Computed values

We ran rSCAN on Hf2VC3 (C2/m, No. 12) and found that its D(E) averaged from about 0.4 eV below to about 0.4 eV above E_F is 0.317 states/eV per atom. We ran GGA-PBEsol on Pb3SiS8 (R-3m, No. 166) (+0.8% biaxial strain in the (0001) plane) and found that its calculated band gap is 0.0 eV.